Computed values

PBEsol gives tetragonal Si1 Ti1 Zr1 (P4/nmm) a lowest zone-center optical phonon frequency (negative if imaginary) of 144.2 cm^-1.